Within PBEsol, tin zinc telluride (Sn$_{4}$ZnTe$_{5}$) in #79 is found to have a D$_{calc}$ of 6.678 g/cc, a mean nearest-neighbour distance of 2.922 angstrom, a cell parameter a of 9.688 angstrom, a length of lattice vector c of 6.243 angstrom and a mean Zn-site bond distance (CN = 6) of 2.971 angstrom.